{"formula": "wurtzite GaN", "sg": "P63mc", "case": "complex formed by Cd on the Ga site and a vacant N site (Cd_Ga–Va_N), charge 0, atom: Cd with 3 N at 2.24 Å and 3 Ga at 2.84 to 2.87 Å, part of the defect", "xc": "PBEsol ΔSCF on r2SCAN geometries", "remark": "such values missed their lab check, which had only other elements", "Cd 3d XPS chemical shift vs. Cd on the Ga site (q = -1) [eV]": 1.03}